{"formula": "MoWB", "sg": "P4/mbm, #127", "case": "(1+1) SL", "xc": "WC", "DOS within ~0.4 eV of EF [states/eV per atom]": 0.595}
{"formula": "Ta2WTi", "sg": "P4/mmm, #123", "xc": "HSE06", "DOS within ~0.4 eV of EF [states/eV per atom]": 1.035, "highest Γ-point phonon frequency of the simulation cell [1/cm]": 229.0}